Calculated properties

diamond cubic Si (Fd-3m), Au on Si's site next to interstitial F, charge +2, Cs but nearly C3v symmetry, local vibrational mode: the only one, mainly a stretch of Si-F | HSE06 at r2SCAN's lattice | harmonic wavenumber for a supercell of 64 lattice sites with single-k-point sampling: 818 cm⁻¹